Q: What does HSEsol give for HfSn3O8 (Cmmm)?
A: The calculated widest gap in the density of states around EF is 3.215 eV and the calculated occupied-unoccupied gap is 3.215 eV.

Task: estimate the PBE result for MoNb(100) surface (Cmmm) (6.5 Å film).
Answer: mean nearest-neighbour (NN) spacing 2.650 angstrom, separation of the film's two opposite outermost atomic planes 4.761 angstrom and shortest interatomic distance 2.628 angstrom

Task: estimate the optB88-vdW result for Ni₂Ru₃Si₁₀ (Immm).
Answer: density of states within about 0.4 eV of the Fermi energy 0.410 states/eV per atom

Task: estimate the revPBE result for NiFe₄(001) surface (I4/mmm) (7.1 Å film).
Answer: density of states within about 0.2 eV of the Fermi energy 1.296 states/eV per atom, spin polarization ratio near the Fermi energy -77.71 % and maximum site-projected spin moment 3.043 Bohr magnetons